compound, space group, functional, volume per atom [Å³ per atom]
titanium ruthenium molybdenum nitride TiRu2MoN4, P-3m1, SevenNet-0 (machine-learned potential), 10.8